Computed values

HSE06-D3(BJ)//r²SCAN+rVV10 predicts that gaseous InF(CH3)2 (remark: only r2SCAN+rVV10 has a lab check's verdict) has a dimerisation energy per dimer, negative if bound of -1.92 eV.
r²SCAN+rVV10 predicts that gaseous AlH2F has a dimerisation energy per dimer, negative if bound of -2.07 eV.
rev-vdW-DF2//r²SCAN+rVV10 predicts that gaseous GaF(NMe2)2 (remark: only r2SCAN+rVV10 has a lab check's verdict) has a dimerisation energy per dimer, negative if bound of -1.97 eV.